First-principles data

We ran DFT-r2SCAN on a neutral Sr vacancy (9-fold site) in Sr3InO (Pmma) (30-atom cell) and found that its mean density of states in a window of roughly ±0.4 eV centred on E_F is 0.493 states/eV per atom.